Calculated properties

harmonic transition-state theory on rev-vdW-DF2 gives the reaction SiH3CH3* → CH3* + SiH3* on Co/Si-terminated CoSi(100) precovered with 1.9 (EtCp) per nm² (slab cell with a surface area of 1.56 nm²) (remark: this method missed its lab check on clean surfaces' barriers) a 300 °C reverse rate constant per site at unit coverages, log10(k/s⁻¹) of 3.2 and a log10(reaction probability per collision from the gas) at 300 °C, site blocking by the layer ignored of -2.5.
harmonic transition-state theory on optB88-vdW//rev-vdW-DF2 gives the reaction Al(CH3CH(CH2)CH3)I2* → Al(CH3CH(CH2)CH3)I* + I* on Al-terminated D023-ZrAl3(110) (remark: the same calculation in rev-vdW-DF2 missed its lab check on barriers; no saddle was found on the path; a reactant or product has no intact minimum) a 300 °C reverse rate constant per site at unit coverages, log10(k/s⁻¹) of 10.6.
harmonic transition-state theory on RPBE//rev-vdW-DF2 gives the reaction W(CO)4* → W(CO)3* + CO* on W(110) a 300 °C reverse rate constant per site at unit coverages, log10(k/s⁻¹) of 6.4.
harmonic transition-state theory on rev-vdW-DF2 gives the elementary step Si$_{2}$H$_{6}$* → SiH$_{3}$SiH$_{2}$* + H* on Si-covered Ru(10$\bar{1}$5) with 5.9 preadsorbed Si atoms per nm² (slab cell with a surface area of 1.35 nm²) (remark: this method missed its lab check on clean surfaces' barriers; an adsorbate has partly split) a 300 °C reverse rate constant per site at unit coverages, log10(k/s⁻¹) of 3.9.
harmonic transition-state theory on RPBE//rev-vdW-DF2 gives the surface reaction SiCl$_{3}$CH$_{3}$_ads → SiCl$_{2}$CH$_{3}$_ads + Cl_ads on single-crystal Co(0001) (remark: further bonds break past the saddle) a 300 °C reverse rate constant per site at unit coverages, log10(k/s⁻¹) of -3.4 and a log10 of the reaction probability per gas-surface collision at 300 °C of -16.0.
harmonic transition-state theory on r2SCAN+rVV10//rev-vdW-DF2 gives the elementary step CH$_{3}$C* → CH$_{3}$* + C* on the Al/Cu-terminated (101) surface of θ-CuAl$_{2}$ (remark: the same calculation in rev-vdW-DF2 missed its lab check on barriers; the surface itself rearranges; a lower minimum than the products' lies just after the saddle) a 300 °C reverse rate constant per site at unit coverages, log10(k/s⁻¹) of -1.9.
harmonic transition-state theory on rev-vdW-DF2 predicts that the Si$_{3}$H$_{8}$* → SiH$_{3}$SiH$_{2}$SiH$_{2}$* + H* reaction on tmm-precovered (2.1 tmm/nm²) RuSi(110) of CsCl type with Ru/Si termination (0.97 nm² cell, tmm: trimethylenemethane) (remark: this method missed its lab check on clean surfaces' barriers; the surface itself rearranges; an adsorbate has partly split) has a 300 °C reverse rate constant per site at unit coverages, log10(k/s⁻¹) of -0.1.
harmonic transition-state theory on RPBE//rev-vdW-DF2 predicts that the reaction MoH2Cp2* → MoH2(cyclo[CCHCHCHCH])(Cp)* + H* on Mo/Si-terminated tetragonal MoSi2(110) (remark: an adsorbate's ring lies on the surface, and has nearly left its metal) has a 300 °C reverse rate constant per site at unit coverages, log10(k/s⁻¹) of 2.5.